With LDA, we obtain for the (11-20) surface plane of vanadium molybdenum nitride (VMoN2) (space group P-6m2) (7.1 Å film) an average DOS within approximately ±0.2 eV of the Fermi level of 0.612 states/eV per atom. With rev-vdW-DF2, we obtain for the (10-10) surface plane of TiSe (titanium(II) selenide) (space group P6_3/mmc) (11.6 Å film) (remark: doubtful: it includes the strain energy of another functional's geometry) a γ_surf of 1.1 J/m2. Calculations on a nanosheet of vanadium chromium chloride (VCrCl6) with PBEsol yield a work function of 5.8 eV. Calculations on the (11-20) surface plane of iridium palladium nickel silicide (IrPd2NiSi2) (space group P3m1) (7.9 Å film) with PBEsol yield an average DOS within approximately ±0.2 eV of the Fermi level of 0.542 states/eV per atom. With PBE, we obtain for ordered K1.5Rb0.5Pd3Te4 (space group C2) a hole conductivity effective mass (directional harmonic mean) of 0.706 m_0 and a mixing energy relative to Rb2Pd3Te4 and K2Pd3Te4 in the Fddd structure of 0.642 meV atom⁻¹. Calculations on the (0001) surface plane of hcp elemental ruthenium (4.3 Å film) with EAM (force field) yield a γ_surf of 3.0 J/m2. With LDA, we obtain for a nanosheet of 1T-platinum disulphide (1 layer) a theoretical minimum direct band gap of 1.820 eV. With PBEsol, we obtain for a nanosheet of Bi2Sb4Se4Te5 an alloy formation energy referenced to the corresponding Bi2Sb4Te9 and Bi2Sb4Se9 sheets of 11.67 meV atom⁻¹. Calculations on the (010) surface plane of intermetallic Fe3CoPtNi (space group Amm2) (3.7 Å film) with MACE-MPA-0 (machine-learned potential) yield a γ_surf of 2.1 J/m2. With PET-OMat-S (machine-learned potential), we obtain for a substitutional Zn impurity at the Cd site in AsCdCs4P (space group R3m) (1 in 4) an energy of substitution of -0.3 eV. With PBE+D3(BJ), we obtain for the (010) surface plane of ordered Cd0.2Hg0.8Se0.8Te0.2 (space group Imm2) (4.5 Å film) a CBM depth below vacuum of 4.2 eV. Calculations on the (10-10) surface plane of tungsten titanium nitride (WTiN2) (space group P-3m1) (9.8 Å film) with PBE yield a theoretical energy band gap of 0.0 eV. With PBE, we obtain for a neutral Mg-on-Li antisite (site 1 of 5) in ordered Li2MgSi0.5Sn0.5 (space group Cmm2) (32-atom cell, from the pure elements) (remark: doubtful: it includes the strain energy of another functional's geometry) an E_form of 0.9 eV. Calculations on neutral interstitial Se in PdSe2 (palladium diselenide) (space group Pbca) (24-atom cell) with rVV10 yield an average DOS within approximately ±0.4 eV of the Fermi level of 0.550 states/eV per atom. Calculations on the (11-20) surface plane of ordered Sc0.5Al0.5N (space group P3m1) (10.0 Å film) with r2SCAN yield an avg. NN distance rNN of 1.904 Å, a slab thickness between the outermost nuclei of 8.605 Å and a shortest nearest-neighbor distance of 1.806 Å. With rSCAN, we obtain for Cl substituting for Se (next to 3 Ta) in TaSnS2Se2 (space group P3m1) (25% Cl) an average DOS within approximately ±0.4 eV of the Fermi level of 0.324 states/eV per atom. With PBE, we obtain for the (110) surface plane of intermetallic ZrVMnOs (space group F-43m) (8.8 Å film) (remark: doubtful) a γ_surf of 2.3 J/m2. With PBEsol, we obtain for Nb4VSe8 (space group P63/mmc) a unit cell dimension a of 6.862 Å and a unit cell dimension c of 12.57 Å. Experiment gives it c = 12.66 Å (Co1/4NbSe2 type, powder). Calculations on a nanosheet of ordered Hf0.75Zr0.25S2 (space group C2/m) (2 layers) with PBE+D3(BJ) yield an ionisation energy of 6.3 eV. Calculations on ordered Hf0.5Zr0.5 (space group R-3m) with PET-OMAD-S (machine-learned potential) yield a frequency of the lowest Γ-point optical mode (negative values denote imaginary frequencies) of 49.26 cm-1. With PBEsol, we obtain for a substitutional Ag impurity at the Pd site in PdSeO4 (palladium(II) selenate) (space group C2/c) (25% Ag) a unit cell dimension a of 8.029 Å, a b-axis lattice constant of 6.081 Å, a unit cell dimension c of 7.794 Å, a mean distance between the dopant and its 4 nearest neighbours of 2.144 Å and a volumetric strain based on volume per atom of -0.670 %. Calculations on the (11-20) surface plane of AsCdGeP (space group R3m) (8.2 Å film) with LDA yield an ionisation energy of 5.2 eV. Calculations on a (110) surface slab of intermetallic AgCuAl2 (about 8 Å thick, with Ni for the outermost Ag) with LDA yield a work function of 3.9 eV. Calculations on BrCl5Co2Ni (space group Cm) with r2SCAN0 yield a largest local spin magnetic moment μ_spin of 2.719 μ_B. With PET-MAD-S 1.6 (machine-learned potential), we obtain for chalcopyrite BeP2Sn a Hill shear modulus of 48.74 GPa, a modulus of elasticity (Hill average) of 119.8 GPa, an elastic constant C11 of 120.2 GPa, an elastic constant C12 of 49.78 GPa, an elastic constant C13 of 51.49 GPa and an elastic constant C33 of 118.7 GPa. With LDA, we obtain for a nanosheet of BiSb5Se3Te6 (space group Cm) (1 layer) an ionisation energy of 5.2 eV. Calculations on Mg4ZnO5 (space group I4/mmm) with PBEsol yield a theoretical minimum direct band gap of 3.606 eV. With rVV10, we obtain for BiSbSnTe4 (space group R3m) a mean atomic volume of 35 Å^3/atom. With r2SCAN+rVV10, we obtain for a nanosheet of niobium sulfide (Nb2S5) (space group Pmmn) (1 layer) an ionisation energy of 6.9 eV. With PBEsol, we obtain for CoLiNaO4Ti (space group Cm) a largest local spin magnetic moment μ_spin of 2.512 μ_B. With PET-OMat-S (machine-learned potential), we obtain for AsGa4In2N5 (space group Cm) a Hill shear modulus of 60.13 GPa, a modulus of elasticity (Hill average) of 154.0 GPa, a max. Γ phonon freq. (computed cell) of 634.5 cm-1, a mixing energy relative to InGa2N3 and InGa2As3 in the Cmc21 structure of 139.0 meV atom⁻¹, a νH of 0.280 and a HV (empirical estimate) of 9.080 GPa. With PBEsol, we obtain for a neutral S-site vacancy (next to 1 Nb and 2 W) in a sheet of niobium tungsten sulfide (NbWS4) (36-atom cell) a height difference Δz between the highest and lowest atoms of 3.202 Å, a mean outward relaxation of the nearest neighbours around the defect of 0.169 Å and a largest atomic shift in the host crystal of 0.457 Å.